Simulation summary

compound; symmetry; case; method; result
Mo3S2Te4; P3m1; -; optPBE-vdW; volume 24.5 Å³/atom
C13H10N4O5; C2; at 2 GPa; HISS; calculated smallest direct gap 3.129 eV